Computed values

rutile TiO2 (P42/mnm)
functional: r2SCAN+rVV10 with PBEsol's Born charges and ε∞
remark: this method missed its lab check; functionals disagree over twofold along one direction; undoped rutile TiO2 comes out much too soft
static permittivity (at 0 K): 327.0